Formula  System  Method  Remark  Result
amorphous HfO2 film surface with an areal OH density of 6.7/nm²  reaction [C4H10O3Si]H* + HfCl4 → [C4H10O3Si]HfCl3* + HCl at a full inhibitor layer of butyltrihydroxysilane (bound by Si(nBu)(OH)3 + OH* → SiC4H11O3* + H2O; 4.2 per nm²), less one molecule per cell,, lateral cell area 1.19 nm², under 10 Pa of gas  transition-state theory on ωB97M-V//r2SCAN+rVV10  not checked against measurements; an unconfirmed saddle; one patch of a glass that a learned potential made; the reference layer relaxed to a lower form; with estimated vibrations  log10 of the net rate per site in s⁻¹, ignoring competing reactions (150 °C) -4.4; log10 of the net rate per site in s⁻¹, ignoring competing reactions (250 °C) -1.1; log10 of the net rate per site in s⁻¹, ignoring competing reactions (350 °C) 1.2
amorphous SiO2 film surface with an areal OH density of 4.1/nm²  reaction C8H18O3P* + H2O → OctPO3H2 + OH* at a full inhibitor layer of octylphosphonic acid (bound by OctPO3H2 + OH* → PC8H18O3* + H2O; 4.1 per nm²), lateral cell area 1.45 nm², under 10 Pa of gas  transition-state theory on r2SCAN+rVV10  this method missed its lab check on layers' densities and losses; a higher saddle may lie on the way; no saddle was found; one patch of a glass that a learned potential made; the loss may only thin the layer; the reference surface relaxed to a lower form; the slab has a lower form  log10 of the net rate per site in s⁻¹, ignoring competing reactions (150 °C) -3.6; log10 of the net rate per site in s⁻¹, ignoring competing reactions (250 °C) -0.8; log10 of the net rate per site in s⁻¹, ignoring competing reactions (350 °C) 1.0; log10 of the net rate per site in s⁻¹, ignoring competing reactions (450 °C) 2.3
clean TiN(100)  reaction [C5H7O2]* + Mo(cht)(CO)3 → [C5H7O2]Mo(cht)(CO)2* + CO (Mo(cht)(CO)3 = tricarbonyl(cycloheptatriene)molybdenum) at a full inhibitor layer of acetylacetone (enol) (bound by Hacac → C5H7O2* + ½ H2; 3.4 per nm²), lateral cell area 1.78 nm², under 10 Pa of gas  transition-state theory on r2SCAN+rVV10  not checked against measurements; from a constrained structure, not a true saddle; its electronic state is in doubt; the final products' energy is unknown; with estimated vibrations  log10 of the net rate per site in s⁻¹, ignoring competing reactions (150 °C) -58.0; log10 of the net rate per site in s⁻¹, ignoring competing reactions (250 °C) -47.5; log10 of the net rate per site in s⁻¹, ignoring competing reactions (350 °C) -40.4
pristine Cu(111)  reaction [C2H5S]* + HfCl4 → Cl* + [C2H5S]HfCl3 at a full inhibitor layer of diethyl disulfide (bound by Et2S2 → 2 C2H5S*; 2.7 per nm²), lateral cell area 1.48 nm², under 10 Pa of gas  transition-state theory on r2SCAN+rVV10  not checked against measurements; from a constrained structure, not a true saddle; the products lie above the transition state; the separated products may be too high; the top may be a constrained point on the way into the layer; with estimated vibrations  log10 of the net rate per site in s⁻¹, ignoring competing reactions (150 °C) -2.4; log10 of the net rate per site in s⁻¹, ignoring competing reactions (250 °C) -0.8; log10 of the net rate per site in s⁻¹, ignoring competing reactions (350 °C) 0.2